{"compound": "isolated slab with 6 metal-atom layers built from bulk P21/c ZrO₂ in the (111) orientation", "system": "clean, 1 La-for-Zr substitution and 1 H interstitial per surface cell of 49 Å², dopants in the outermost cation layer", "method": "r2SCAN+rVV10", "remark": "not checked against measurements", "ECN_av(La)": 5.6, "average La bond length [Å]": 2.408, "mean net atomic charge of La from Bader analysis [e]": 2.19, "minimum separation d_min between lanthanum and hydrogen atoms [Å]": 4.29, "average bond vector change in regions remote from the dopants [Å]": 0.01}
{"compound": "a free-standing (-111) film of 6 cation layers cut from monoclinic (P21/c) Hf0.5Zr0.5O2", "system": "Hf and Zr in alternate planes, with 2 H2O taken up on each face, doped with 2 La for Hf and 1 O vacancy per 44 Å² cell, dopants in the middle layers", "method": "r2SCAN+rVV10", "remark": "not checked against measurements", "ECN_av(La)": 6.6, "average La bond length [Å]": 2.407, "mean net atomic charge of La from Bader analysis [e]": 2.12, "nearest-neighbor La–La distance [Å]": 3.64, "d_min(La–V_O) [Å]": 1.63, "average bond vector change in regions remote from the dopants [Å]": 0.06}